First-principles data

amorphous InGaZnO_x (In/Ga/Zn molar ratio 1/4/1), O atom (bonded to 3 Ga; 3.46 Å from the defect) at an O vacancy holding two H (charge +2; as one H on metal and a hydroxyl; the missing O was bonded to 2 Ga and 1 Zn; nearest metals Ga at 1.8 Å, Ga at 1.9 Å, Zn at 2.6 Å, Ga at 2.9 Å and Ga at 3.7 Å)
functional: r2SCAN
remark: such values missed their lab check; a learned potential made the glass
quadrupole coupling C_Q of ¹⁷O: 6.02 MHz
field-gradient asymmetry η: 0.38

amorphous GaZnO_x (Ga/Zn = 5/1), O atom (bonded to 3 Ga and 1 Zn; 3.23 Å from the defect) at interstitial H (charge +1; as a hydroxyl; nearest metals Ga at 2.3 Å, Ga at 2.8 Å, Ga at 2.9 Å, Zn at 2.9 Å and Ga at 3.1 Å)
functional: LAK on r2SCAN geometries
remark: such values missed their lab check; a learned potential made the glass
quadrupole coupling C_Q of ¹⁷O: -2.24 MHz

amorphous InGaO_x (In/Ga = 1/5), O atom (bonded to 4 Ga at 1.83 to 2.23 Å), non-defective cell, melt-quench realization 5
functional: r2SCAN with semicore states
remark: such values missed their lab check; a learned potential made the glass
quadrupole coupling C_Q of ¹⁷O: -4.66 MHz

amorphous InGaO_x (In/Ga = 2/1), O atom (bonded to 2 In and 2 Ga; 2.57 Å from the defect) at an O vacancy holding one H (charge -1; as H on metal; the missing O was bonded to 2 In and 1 Ga; nearest metals Ga at 1.5 Å, In at 2.0 Å, In at 2.6 Å, In at 3.2 Å and Ga at 3.2 Å)
functional: r2SCAN
remark: such values missed their lab check; a learned potential made the glass; it may ionize in a larger cell; metals trap two of the electrons, and in HSE06 such forms are almost never as stable as charge +1
quadrupole coupling C_Q of ¹⁷O: 2.10 MHz
field-gradient asymmetry η: 0.79

amorphous InGaO_x (In/Ga = 1/2), O atom (neighbours Ga at 1.81 Å (which has 4 O), Ga at 1.87 Å (4 O), In at 2.17 Å (4 O); 2.36 Å from the defect) at interstitial H (charge -1; as H on metal; nearest metals Ga at 1.8 Å, In at 2.0 Å, In at 2.7 Å, Ga at 3.2 Å and In at 3.4 Å)
functional: r2SCAN
remark: such values missed their lab check; a learned potential made the glass; usually not the lowest form at this charge
quadrupole coupling C_Q of ¹⁷O: 4.91 MHz
field-gradient asymmetry η: 0.42

amorphous GaZnO_x (Ga/Zn = 1/5), O atom (bonded to 1 Ga and 2 Zn; 3.19 Å from the defect) at an O vacancy (charge 0; the missing O was bonded to 1 Ga and 3 Zn; nearest metals Zn at 1.6 Å, Ga at 1.6 Å, Zn at 2.4 Å, Zn at 2.4 Å and Ga at 3.2 Å)
functional: LAK on r2SCAN geometries
remark: such values missed their lab check; a learned potential made the glass
quadrupole coupling C_Q of ¹⁷O: 3.84 MHz

amorphous InZnO_x (In/Zn = 1/2), O atom (bonded to 2 In and 2 Zn; 3.83 Å from the defect) at interstitial H (charge +1; as a hydroxyl; nearest metals In at 2.5 Å, In at 2.5 Å, In at 2.6 Å, In at 2.7 Å and In at 3.5 Å)
functional: HSE06 on r2SCAN geometries
remark: such values missed their lab check; a learned potential made the glass; includes a lasting rearrangement of the glass; the sign means little, as η is near 1
quadrupole coupling C_Q of ¹⁷O: 3.10 MHz

amorphous InGaZnO_x (In/Ga/Zn molar ratio 2/3/1), O atom (bonded to 1 In, 1 Ga and 1 Zn at 1.84 to 2.06 Å), non-defective cell, melt-quench realization 8
functional: r2SCAN with semicore states
remark: such values missed their lab check; a learned potential made the glass
quadrupole coupling C_Q of ¹⁷O: 5.62 MHz